crystal	space group	functional	result
Bi3TiTaO9	#4	hybrid DFT (HSE06)	calculated energy band gap 4.09 eV
PaPuVO6	#163	DFT (r2SCAN)	mean atomic volume 13.7 Å3/atom
Zr2Cu3Zn	P63/mmc	DFT (r2SCAN)	mean atomic volume 15.4 Å3/atom
C15 SrPt2	-	DFT (r2SCAN)	imaginary part of the dielectric constant due to interband transitions at 3 eV 9.0; imaginary part of the dielectric constant due to interband transitions at 5 eV 7.5
VBr3 (vanadium tribromide)	#2	r2SCAN+U+rVV10	elastic modulus c11 53.0 GPa; elastic modulus c12 15.9 GPa; elastic modulus c13 4.8 GPa; elastic modulus c22 52.3 GPa; elastic modulus c23 5.8 GPa; elastic modulus c33 25.3 GPa
CsAgScCl6	#5	r2SCAN+rVV10	cesium electric field gradient (Vzz) -6.03 ×10²¹ V/m²; EFG asymmetry parameter η at the Cs site 0.08; magnitude of e²qQ/h at the Cs site 0.500 MHz; frequency of the uppermost Cs NQR line 0.107 MHz; silver electric field gradient (Vzz) -9.13 ×10²¹ V/m²; EFG asymmetry parameter η at the Ag site 0.13
Y5AsTe4	#139	r2SCAN+rVV10	elastic modulus c11 119 GPa; elastic modulus c12 62.9 GPa; elastic modulus c13 36.7 GPa; elastic modulus c33 103 GPa; elastic modulus c44 25.2 GPa; elastic modulus c66 81.9 GPa
YAlO3 (yttrium monoaluminate)	#26	DFT (r2SCAN)	avg. Bader vol. (Y) 12.1 Å³; avg. Bader vol. (Al) 3.3 Å³; avg. Bader vol. (O) 13.1 Å³